crystal; space group; case; method; result
Be2Si2PAs3; C2; -; SevenNet-l3i5 (machine-learned potential); bulk modulus B 89 GPa
BeZnS2 (beryllium zinc sulfide); Cm, monoclinic; (010) facet, 9.0-Å-thick slab; BEEF-vdW; IP 6.57 eV
Pt-Cu-Al compound PtCuAl; P-3m1, trigonal; (11-20) facet, 8.5-Å-thick slab; HSE06 hybrid DFT; calculated band gap 0.00 eV
Ti-Co-Al compound TiCo2Al2; -; (100)-oriented film, thickness of about 11 Å, with substitution of the outermost Al by Ru; EV93; magnetic moment 0.32 μB/atom